Simulation summary

baddeleyite-type hafnium dioxide, defect pair of sulfur at the oxygen position and niobium at the hafnium position
functional: PBE0
remark: a level of Nb_Hf–S_O may be missing
pair binding energy (energy cost of separating the pair) for Nb$_{Hf}^{+}$ + S$_{O}^{4+}$ -> (Nb$_{Hf}$–S$_{O}$)$^{5+}$: -0.63 eV
pair binding energy (energy cost of separating the pair) for Nb$_{Hf}^{+}$ + S$_{O}^{2+}$ -> (Nb$_{Hf}$–S$_{O}$)$^{3+}$: -0.29 eV
pair binding energy (energy cost of separating the pair) for Nb$_{Hf}^{+}$ + S$_{O}^{0}$ -> (Nb$_{Hf}$–S$_{O}$)$^{+}$: 0.25 eV
pair binding energy (energy cost of separating the pair) for Nb$_{Hf}^{0}$ + S$_{O}^{0}$ -> (Nb$_{Hf}$–S$_{O}$)$^{0}$: 0.35 eV
pair binding energy (energy cost of separating the pair) for Nb$_{Hf}^{-}$ + S$_{O}^{0}$ -> (Nb$_{Hf}$–S$_{O}$)$^{-}$: 0.59 eV

HfZrO4 [Pc], F on O's site next to Y on Hf's site, an ordered alloy
functional: HSE06
pair binding energy (energy cost of separating the pair) for F$_{O}^{+}$ + Y$_{Hf}^{0}$ -> (F$_{O}$–Y$_{Hf}$)$^{+}$: 0.21 eV
pair binding energy (energy cost of separating the pair) for F$_{O}^{+}$ + Y$_{Hf}^{-}$ -> (F$_{O}$–Y$_{Hf}$)$^{0}$: 0.38 eV
pair binding energy (energy cost of separating the pair) for F$_{O}^{-}$ + Y$_{Hf}^{-}$ -> (F$_{O}$–Y$_{Hf}$)$^{2-}$: 0.26 eV

m-zirconium oxide, defect pair of yttrium at the zirconium position and germanium at the zirconium position
functional: HSE06
remark: the host may rearrange around Ge_Zr–Y_Zr(+1); the host may rearrange around Y_Zr(+1)
pair binding energy (energy cost of separating the pair) for Fermi level at the host's own trapped hole's level: 0.33 eV

beta-gallia, defect pair of tin at the gallium position and nitrogen at the oxygen position
functional: PBE0
pair binding energy (energy cost of separating the pair) for N$_{O}^{+}$ + Sn$_{Ga}^{+}$ -> (N$_{O}$–Sn$_{Ga}$)$^{2+}$: -0.48 eV
pair binding energy (energy cost of separating the pair) for N$_{O}^{0}$ + Sn$_{Ga}^{+}$ -> (N$_{O}$–Sn$_{Ga}$)$^{+}$: -0.02 eV
pair binding energy (energy cost of separating the pair) for N$_{O}^{-}$ + Sn$_{Ga}^{+}$ -> (N$_{O}$–Sn$_{Ga}$)$^{0}$: 0.74 eV

alpha-aluminium oxide, defect pair of calcium at the aluminum position and calcium at the aluminum position
functional: PBE0
remark: the host may rearrange around Ca_Al–Ca_Al(+1)
pair binding energy (energy cost of separating the pair) for Ca$_{Al}^{0}$ + Ca$_{Al}^{+}$ -> (Ca$_{Al}$–Ca$_{Al}$)$^{+}$: 1.02 eV